Calculated properties

wet-etch reaction in which aqueous F⁻ breaks the Si-H bond of a SiH(GeH$_3$)F-H cluster modeling SiGe, plus 3 explicit H2O, etchant conc. 1 M, proceeding associatively / DLPNO-CCSD(T)/CBS//B3LYP-D4 plus ωB97M-V/SMD solvation (remark: this method missed its lab check; the change with temperature is unreliable) / log10(k$_{Eyring}$/s⁻¹) per bond at 80 °C with 1 mol/L etchant -3.9
acid hydrolysis of the Ta–O bond in the Ta$_2$O$_5$ cluster model TaO(OH)$_2$-OTaO(OH)$_2$ by aqueous H$_3$O⁺, 1 further explicit water, etchant at 1 mol/L, hydrolysis / r2SCAN-D4/SMD//B3LYP-D4 (remark: this method missed its lab check; the change with temperature is unreliable; rough, as its top isn't a saddle; the metal has fewer neighbors than in many solids, so may react far more easily than its film; the metal may hold too few waters; with so few waters the separated reactants lie too high, so the etchant seems too reactive; ωB97M-V's barriers on metals are below measured ones; forms with a further bridge, which can be much lower, were left out) / log10(k$_{Eyring}$/s⁻¹) per bond at 80 °C with 1 mol/L etchant 4.8 / log10(k$_{Eyring}$/s⁻¹) per bond at 160 °C with 1 mol/L etchant 6.1
the aqueous cleavage of the Ge-Si bond of Ge(GeH3)(SiH3)(OH)-SiH3 (a cluster model of SiGe) by F⁻, 3 further explicit waters, etchant at 1 mol/L, direct path with no adduct / PBE0-D3(BJ)/SMD//B3LYP-D4 (remark: this method missed its lab check; the change with temperature is unreliable; rough, as its top isn't a saddle; ωB97M-V's barriers for Ge and SiGe are far above those from measured etch rates) / log10(k$_{Eyring}$/s⁻¹) per bond at 80 °C with 1 mol/L etchant -10.3
the aqueous cleavage of the Si-N bond of Si(NH2)3-N(CH3)SiH3 (a cluster model of SiCN) by water, 3 further explicit waters, in pure water, associative path / r2SCAN-D4/SMD//B3LYP-D4 (remark: this method missed its lab check; the change with temperature is unreliable; probably overstates the barrier, as another protonated group would leave first; ωB97M-V's Si-N barriers are far below those from measured etch rates) / log₁₀(k$_{TST}$/s⁻¹) per bond (pure H₂O, 80 °C) -1.5 / log₁₀(k$_{TST}$/s⁻¹) per bond (pure H₂O, 160 °C) 0.8
the aqueous cleavage of the Si-N bond of Si(NH2)2(OH)-NHSiH3 (a cluster model of silicon nitride) by water (helped by ethylenediamine), 3 further explicit waters, etchant at 1 mol/L, associative path / r2SCAN-D4/SMD//B3LYP-D4 (remark: this method missed its lab check; the change with temperature is unreliable; ωB97M-V's Si-N barriers are far below those from measured etch rates) / log10(k$_{Eyring}$/s⁻¹) per bond at 80 °C with 1 mol/L etchant 4.0
aqueous cleavage of the Si-N bond of SiH(NH2)2-NHSiH3 (a cluster model of hydrogen-rich nitride or polysilazane) by F⁻, plus 3 explicit H2O, etchant conc. 1 M, proceeding associatively / ωB97M-V/C-PCM//B3LYP-D4 (remark: this method missed its lab check; the change with temperature is unreliable; ωB97M-V's Si-N barriers are far below those from measured etch rates) / log10(k$_{Eyring}$/s⁻¹) per bond at 80 °C with 1 mol/L etchant 0.8
the aqueous oxidation of the Ge-Ge bond of GeH3-GeH3 (a cluster model of germanium) by H2O2, 3 further explicit waters, etchant at 1 mol/L, one-step oxidation / r2SCAN-D4/SMD//B3LYP-D4 (remark: this method missed its lab check; the change with temperature is unreliable; B3LYP-D4 and ωB97M-V disagree, so the saddle may be misplaced; ωB97M-V's barriers for Ge and SiGe are far above those from measured etch rates) / log10(k$_{Eyring}$/s⁻¹) per bond at 80 °C with 1 mol/L etchant -5.3
the aqueous cleavage of the Si-O bond of SiH3-OSiH3 (a cluster model of hydrogen silsesquioxane) by HF2⁻, 3 further explicit waters, etchant at 1 mol/L, associative path / DLPNO-CCSD(T)/CBS//B3LYP-D4 plus ωB97M-V/SMD solvation (remark: this method missed its lab check; the change with temperature is unreliable) / log10(k$_{Eyring}$/s⁻¹) per bond at 80 °C with 1 mol/L etchant 1.2